First-principles data

1. Er-doped antipolar orthorhombic Pbca HfO2 with 6.25% Er on the cation sites and 1.56% charge-compensating O vacancies on the O sites, 0 GPa, Hf30Er2O63 quasirandom supercell, single configuration: r²SCAN (remark: not checked against measurements) min(apc, bpc, cpc) 5.037 Å, intermediate pseudocubic lattice parameter 5.082 Å, pseudocubic long-axis length 5.244 Å
2. wurtzite CoO(0001) with 5.7 bridging OH per nm² (a model of cobalt's native oxide), reaction [C2H3O2]* + Ru(tmm)(CO)3 → [C2H3O2]Ru(tmm)(CO)2* + CO (Ru(tmm)(CO)3 = tricarbonyl(trimethylenemethane)ruthenium) at a full inhibitor layer of acetic acid (bound by AcOH + OH* → C2H3O2* + H2O; 5.7 per nm²), 1.40 nm² cell, gas at 10 Pa: transition-state theory on r²SCAN+rVV10 (remark: not checked against measurements; an unconfirmed saddle; with estimated vibrations) log₁₀ of the net reaction rate per surface site (s⁻¹) at 150 °C, side reactions ignored -22.5, log₁₀ of the net reaction rate per surface site (s⁻¹) at 250 °C, side reactions ignored -18.3, log₁₀ of the net reaction rate per surface site (s⁻¹) at 350 °C, side reactions ignored -15.5
3. am-InGaZnO4 with a surface OH concentration of 6.9 per nm², B atom (bonded to 3 Cl, and to O of the surface) of intact adsorbed BCl3, adsorbed at a surface density of 0.86 × 10¹⁴ per cm²: r²SCAN ΔSCF on r²SCAN+rVV10 geometries (remark: its lab check passed, but had no case like this; one small patch, and a learned potential made the glass; the surface is metastable, as it has a lower form; a bond of the surface opens) B 1s binding energy (referenced to the vacuum level of the adsorbate-free surface, calibrated to one measured line) 197.50 eV
4. first transition state in the aqueous cleavage of the Si-C bond of SiF3-CH3 (a cluster model of a low-k organosilicate) by F⁻ with NH4⁺, 3 further explicit waters, etchant at 1 mol/L, its parts already together, associative path; at this point: Si-F forms: B3LYP-D4/C-PCM Si–C(leaving group) distance 1.819 Å, magnitude of the imaginary frequency ν‡ 32 cm⁻¹, length of the forming Si–F bond 2.826 Å, forming bond–leaving group bond angle 80 deg
5. TiAl in P4/mmm, F at a vacancy trap on the Ti sublattice, F with 4 Ti neighbors, one Al vacates its site to form the antisite Al_Ti, incl. vacancy formation, μ_F from F2(g), μ_Ti from pure Ti: RPBE on rescaled r²SCAN geometries (remark: not checked against measurements; run without spin, though r2SCAN would give the crystal moments) solution energy without ZPE correction -0.72 eV, E_sol incl. r2SCAN ZPE -0.70 eV
6. the gas-phase reaction Zn(C2H5)Br → ZnHBr + C2H4: optB88-vdW//PBE0-D3(BJ) (remark: the same calculation in ωB97M-V missed its lab check on main-group barriers) single-step activation enthalpy at 298 K 206.9 kJ mol⁻¹
7. polar orthorhombic (Pca21) Hf0.5Zr0.5O2 with Ti on 6.25% of the cation sites, (001) thin film under -2% epitaxial strain, equal biaxial, one Hf15Zr15Ti2O64 SQS supercell, single-domain, Cartesian 1 along the longest lattice vector of the polar cell, 3 along +P with fluorite as the zero of polarization: r²SCAN (remark: not checked against measurements) elastic constant C11 435 GPa, elastic constant C22 406 GPa, elastic constant C33 417 GPa, elastic constant C23 147 GPa, elastic constant C13 127 GPa, elastic constant C12 184 GPa
8. bare rutile SnO2(110), ordered monolayer of the thiol C12H26S (R-SH → RS* + H*, R = dodecyl, H* on a surface anion): optB88-vdW on rev-vdW-DF2 geometries (remark: this kind of calculation missed its lab check; sensitive to the slab's thickness; at one density or more, the slab's gap closes, so charge may pass between its sides) grafting density σ with minimum energy per molecule (σ = 2.33, 3.11 or 4.66) 2.33 molecules/nm²
9. diamond cubic Si, interstitial Au (Au_{i}), μ_tot(q = +1) = 0 μB, μ_tot(q = 0) = 1 μB: DD-r²SCAN (remark: one charge is never the lowest (negative U)) (0/+) donor level above the valence band 0.95 eV, (0/+) donor level below the conduction band 0.20 eV
10. S at the (10-11)[1-210] symmetric tilt grain boundary in hcp Ru, substituting for Ru, 1.52 solute atoms per nm²: PBEsol + Landauer transport (remark: the same calculation in r2SCAN missed its lab check on pure metals' clean boundaries; may not be converged) added area-specific resistance vs. the undoped boundary 0.194 fΩ m², Sharvin-corrected specific resistance 0.477 fΩ m², electron reflection coefficient R (mean) 43.6 %, area-normalised Landauer conductance, G/A 0.9126 ×10¹⁵ S/m²
11. clean Ge(001)-2x1, neutral B atom on Ge's site, 1.28 nm² surface cell: HSE06-D3(BJ)//r²SCAN+rVV10 (remark: r2SCAN+rVV10 missed its lab check) ΔE(9→top), negative when favorable 0.07 eV, E_seg(9→3), inter-row site, negative = favourable 0.29 eV, E_seg, 9th → 3rd layer, under a dimer row (negative if favorable) 0.02 eV, layer-9-to-layer-4 segregation energy, inter-row position, negative values favour segregation 0.19 eV, fourth-layer segregation energy under a dimer row, referenced to the ninth layer, negative if favourable -0.20 eV, segregation energy from layer 9 to layer 6, negative if favorable -0.02 eV
12. reaction Zn(dmap)* → Zn* + dmap* on Cu(111), dmap: 1-dimethylamino-2-propoxide: rev-vdW-DF2 zinc-nitrogen distance in the activated complex (bond being broken) 3.00 Å, magnitude of the TS imaginary frequency with the slab atoms held fixed 45 cm⁻¹, q_ads(TS), net Bader charge -0.37 e, ΔZPE‡ (forward) -0.04 eV
13. zinc-blende GaAs in F-43m, Pb on Ga's site: DD-RSH-CAM (remark: spin-orbit coupling matters here, and is left out; a charge may not be stable; this method missed its lab check) (0/+) donor level above the valence band 1.40 eV, (0/+) donor level below the conduction band 0.17 eV, (-/0) acceptor level above the valence band 1.55 eV, (-/0) acceptor level below the conduction band 0.02 eV [experiment: GaAs (F-43m): defect level below the conduction band 0.00577 eV (for Pb, donor), defect level below the conduction band 5.752 meV (for Pb, donor, Ga site), defect level above the valence band 0.12 eV (for Pb, acceptor, approximate), defect level above the valence band 0.12 eV (for Pb, simple acceptor)]
14. Σ9 (110) twist grain boundary in fcc Rh: GGA-PBEsol (remark: the same calculation in r2SCAN missed its lab check) EGB 1.861 J/m^2
15. Ga–In pair (neutral atoms, isolated), lowest-lying electronic state obtained: scalar-relativistic r²SCAN HOMO energy at 0.7 Å -6.69 eV, HOMO energy at 0.8 Å -7.18 eV, HOMO energy at 0.9 Å -6.35 eV, HOMO energy at 1 Å -5.43 eV, HOMO energy at 1.1 Å -5.46 eV, HOMO energy at 1.2 Å -5.61 eV
16. amorphous In-Ga-Zn oxide (In:Ga:Zn = 3:1:2), O atom (bonded to 2 In and 1 Ga at 1.85 to 2.14 Å), defect-free, quenched sample 1: r²SCAN (remark: such values missed their lab check; a learned potential made the glass) C_Q (e²qQ/h) of ¹⁷O 4.86 MHz, ηQ 0.43
17. fluorinated monoclinic HfO2(-111), with 18.3 F per nm², surface Hf atom (bonded to 5 F and 2 O, and to N of the adsorbate; 1.0 Å below the adsorbate-free surface's top heavy atom) beside intact adsorbed Hf(NMe2)4, coverage 0.76 per nm²: r²SCAN+rVV10 (remark: the surface is metastable, as it has a lower form; a bond of the surface opens) d_min(Hf–F) 2.02 Å, maximum Hf–F bond length 2.24 Å, d_min(Hf–O) 2.12 Å, maximum Hf–O bond length 2.73 Å, hafnium–nitrogen bond distance to the adsorbate 2.16 Å
18. single Nb atom on defective monolayer h-BN (divacancy, free-standing), as adsorbed: r²SCAN+rVV10 Bader charge of Nb 1.48 e, Hirshfeld spin moment of Nb 0.92 μB, M_tot 1 μB, d_min(Nb–N) 2.01 Å, d_min(Nb–B) 2.30 Å
19. bare anatase TiO2(101), surface Ti atom (bonded to 5 O, and to O of the adsorbate; 0.7 Å below the adsorbate-free surface's top heavy atom) beside intact adsorbed MeOH, coverage 0.86 per nm²: r²SCAN ΔSCF on r²SCAN+rVV10 geometries (remark: its calibration, in a metal, may not carry over; less sure for a transition metal in a compound) Ti 2p3/2 binding energy (referenced to the vacuum level of the adsorbate-free surface, calibrated to one measured line) 463.44 eV
20. gaseous Zr(OEt)2⁺, doublet, cation of: diethoxozirconium: ωB97X-D3(BJ) Hirshfeld partial charge on zirconium 1.04 e, Hirshfeld charge on each ethoxo ligand -0.02 e, Hirshfeld spin population on the Zr atom 0.98, Hirshfeld spin population on each ethoxo ligand 0.01
21. gas-phase dissociative electron attachment e⁻ + NEtMe → NEt⁻ + CH3, parent molecule: ethylmethylaminyl radical: B2GP-PLYP-D3(BJ)//ωB97X-D3(BJ) (remark: not checked against measurements) thermodynamic threshold energy at 0 K 2.84 eV
22. diffusion of the Co vacancy along the coincidence interface of B20 CoSi(001) with bcc Ta(110), matched at 6:15 surface cells, rotated by 1°, Ta strained by 2.7% and -3.2%: r²SCAN (remark: this method missed its lab check; an idealized interface; the host has moments that may be an artifact; not relaxed in its magnetic state; the interface was relaxed in a higher electronic state) E_seg relative to the same defect in bulk CoSi (negative = bound) -0.81 eV
23. wurtzite ZnO in P63mc, vacancy–Al complex (V_{Zn}–Al_{Zn}), charge 0, spin 1/2, about C1 symmetry, nucleus: Zn with 4 O at 1.97 to 1.98 Å, 4.81 Å from the atom with the most spin: HSE (remark: the isotropic part lacks core polarization) isotropic part of the zinc-67 hyperfine coupling -1.64 MHz, b(⁶⁷Zn) (hyperfine convention A∥ = a + 2b) 0.33 MHz
24. amorphous In-Ga-Zn-O (In:Ga:Zn = 2:1:1), Ga atom (bonded to 4 O at 1.80 to 1.93 Å) (the lower in coupling of 2 such), pristine, quenched model 6: LAK on r²SCAN geometries (remark: such values missed their lab check; a learned potential made the glass) NQCC C_Q for Ga-71 24.4 MHz
25. TiSi in Pnma, randomly placed Ti atoms on Si sites, 3.1 per 100 lattice sites, or 6% of the Si sites: LDA on PBEsol geometries (remark: run without spin, though such a defect may be magnetic) g(EF), electronic density of states per atom at the Fermi level 0.54 states/(eV atom)
26. Mo(110) with one threefold-site O atom per two top-layer Mo atoms (2×1 periodicity), surface Mo atom (bonded to O and 10 Mo, and to N of the adsorbate; 1.1 Å below the adsorbate-free surface's top heavy atom) beside intact adsorbed benzotriazole, adsorbed at a surface density of 0.89 × 10¹⁴ per cm²: r²SCAN on r²SCAN+rVV10 geometries ground-state partial charge on Mo from Bader analysis 0.51 e, Bader charge on Mo in the core-hole state, including the charge of the hole 0.06 e
27. cubic diamond (C), substitutional Cr impurity (Cr_{C}), neutral defect with 2 unpaired electrons: PBEsol (partly with r²SCAN force constants) + T-matrix and Boltzmann transport (remark: the same calculation in r2SCAN missed its lab check; leaves out scattering by the defect's spin or reorientation; rough, as it's largely extrapolated to long waves; from a small supercell, whose images affect the defect strongly) lattice thermal conductivity at 300 K for a defect concentration of 1 × 10²¹ cm⁻³ 171 W/mK
28. SiC in F-43m, primary knock-on carbon atom, PKA bonded to 4 Si, 184-atom supercell, T = 0 K, recoil about 3° off [-1-1-1] and 3° from the direction to a bonded neighbor, impact parameter 0.1 Å with the Si atom 1.9 Å ahead, single trajectory at a PKA energy of 46.9 eV: r²SCAN molecular dynamics primary knock-on atom (PKA) kinetic energy Ek at a simulation time of 2.46 fs 34.22 eV, primary knock-on atom (PKA) kinetic energy Ek at a simulation time of 3.31 fs 19.58 eV, primary knock-on atom (PKA) kinetic energy Ek at a simulation time of 4.78 fs 0.70 eV, primary knock-on atom (PKA) kinetic energy Ek at a simulation time of 7.37 fs 9.71 eV, primary knock-on atom (PKA) kinetic energy Ek at a simulation time of 11.27 fs 13.24 eV, primary knock-on atom (PKA) kinetic energy Ek at a simulation time of 15.88 fs 12.13 eV
29. bare TiN(100) surface, reaction [C4H7O]* + Hf(NMe2)4 → NMe2* + [C4H7O]Hf(NMe2)3* (Hf(NMe2)4 = tetrakis(dimethylamido)hafnium) at a full inhibitor layer of butanal (bound by butanal → C4H7O* + ½ H2; 5.6 per nm²), 1.78 nm² surface unit cell, gas-phase pressure of 10 Pa: transition-state theory on rev-vdW-DF2//r²SCAN+rVV10 (remark: not checked against measurements; from a constrained structure, not a true saddle; with estimated vibrations) Arrhenius activation energy at 250 °C, relative to the adsorbed state 3.89 eV, log10 of the surface reaction rate constant relative to the adsorbed state, k in s⁻¹, T = 250 °C -29.7, lg of the reactive collision probability at the surface at 250 °C -44.1
30. Si cluster model SiH(SiH3)2-H undergoing Si-H oxidation by H2SO5 in water, +3 explicit H2O, [preassociated etchant] = 1 M, one-step oxidation: ωB97M-V/C-PCM//B3LYP-D4 (remark: this method missed its lab check) G_rel of the reactant complex (RC) at 25 °C, with the infinitely separated reactants set to zero 36.5 kJ mol⁻¹, ΔGPC relative to isolated reactants (T = 25 °C) -396.4 kJ mol⁻¹
31. gaseous Al(CH2tBu)Cl2⁻, doublet, anion of: dichloro(neopentyl)aluminium: ωB97X-D3(BJ) Hirshfeld partial charge on aluminum 0.12 e, Hirshfeld charge on the neopentyl ligand -0.38 e, charge on each chlorine atom by Hirshfeld partitioning -0.37 e, Hirshfeld spin population on the Al atom 0.71, Hirshfeld spin population on the neopentyl ligand 0.16, Hirshfeld spin population on each Cl atom 0.07
32. reaction of H3PO4 with Si(NH2)3–N(CH3)SiH3 (model compound for SiCN) that cleaves the Si–N linkage in aqueous solution, 3 additional explicit H₂O, etchant at 1 mol L⁻¹, associative reaction path: PBE0-D3(BJ)/SMD//B3LYP-D4 (remark: this method missed its lab check) G_rel of the reactant complex (RC) at 25 °C, with the infinitely separated reactants set to zero -24.7 kJ mol⁻¹, Gibbs energy of activation for TS1 measured from the separated reactants (Si-O formation and H transfer, 25 °C) 4.4 kJ mol⁻¹, Gibbs free energy of the first intermediate (adduct) relative to the separated reactants at 25 °C -74.4 kJ mol⁻¹, ΔG(TS2, 2 H transfers) vs. separated reactants at 25 °C -32.0 kJ mol⁻¹, Gibbs energy ΔG of the 2nd intermediate (addition complex) relative to the infinitely separated reactants at 25 °C -41.5 kJ mol⁻¹, Gibbs free energy change at 25 °C from the separated reactants to the third transition state (2 H transfers) -39.0 kJ mol⁻¹